{"formula": "SrB2PtO6", "sg": "R-3, #148", "xc": "r²SCAN", "remark": "without LO-TO splitting", "highest zone-center phonon [cm-1]": 1277}